Simulation summary

C12H12N2Te2 (space group P-1, #2), under 6 GPa pressure by HISS → computed bandgap energy 1.94 eV
TiHfCN (space group R3m) by r2SCAN meta-GGA → computed bandgap energy 0.00 eV
Hg2PbSe6Zn3 (space group Pmm2, #25) by vdW-DF-cx → computed bandgap energy 0.58 eV
Ti5Ga (space group Cmmm), on the lattice of Ti5Sn by DFT (PBEsol) → computed bandgap energy 0.00 eV